Simulation summary

crystal	symmetry	case	theory	remark	surface energy [J/m²]
(11-20) InGaTe surface	P3m1, #156	10.4 Å thick layer	LDA	doubtful: it includes the strain energy of another functional's geometry	0.47
(100) TiRh5 surface	Cmmm, #65	5.7 Å thick layer	vdW-DF3-opt1	doubtful: it includes the strain energy of another functional's geometry	2.88
Co2Cu2Al	I4/mmm	(001) surface, 14.2 Å film	GGA-PBEsol	-	1.94
(010) Ga2Al3AsSb4 surface	Cm, #8	8.6 Å thick layer	sX-LDA	doubtful: it includes the strain energy of another functional's geometry	0.70
HgSe (mercury(II) selenide)	Pmmn, #59	(100) surface plane, 10.8 Å thick layer	PET-OMat-S (machine-learned potential)	-	0.13
TiMo2	P-3m1	(0001) surface, 8.3 Å film	GGA-PBEsol	-	3.49
(100) Cd5S3Te2 surface	Imm2, #44	4.3 Å thick layer	HSE	-	0.23
MgScNi	P4/mmm	(110) surface, 6.7 Å film	HSEsol	doubtful: it includes the strain energy of another functional's geometry	1.27
In3Ga2P2As3	Cm	(010) surface, 6.2 Å film	r²SCAN	-	0.70
(100) TiRhSi surface	Pnma, #62	9.3 Å thick layer	PET-OMat-S (machine-learned potential)	-	2.26
(11-20) Rh3Cu surface	R-3m, #166	8.0 Å thick layer	r2SCAN+SOC	doubtful: it includes the strain energy of another functional's geometry	2.42
Ba2GaSnAs	P21/m	(100) surface, 15.0 Å film	LDA	doubtful: it includes the strain energy of another functional's geometry	0.42